amorphous Ge0.42Te0.27Se0.17Si0.14
functional: r2SCAN+rVV10
remark: a learned potential made the glass; this method failed its lab check; its conductivities tend to be low
κ_AF at 100 K: 0.151 W/m·K
κ_AF at 150 K: 0.161 W/m·K
κ_AF at 200 K: 0.165 W/m·K
κ_AF at 250 K: 0.167 W/m·K
κ_AF at 400 K: 0.169 W/m·K
κ_AF at 500 K: 0.170 W/m·K

amorphous Si0.5K0.3Zn0.2Ox
functional: r2SCAN+rVV10
remark: a learned potential made the glass; the cells have voids; this method failed its lab check; its conductivities tend to be low
κ_AF at 600 K: 0.612 W/m·K

amorphous Hf0.9Al0.1Ox
functional: r2SCAN+rVV10
remark: a learned potential made the glass; this method failed its lab check; its conductivities tend to be low
κ_AF at 600 K: 1.00 W/m·K

amorphous Hf66Si25Al9 oxide
functional: r2SCAN+rVV10
remark: a learned potential made the glass; this method failed its lab check; its conductivities tend to be low
κ_AF at 600 K: 0.865 W/m·K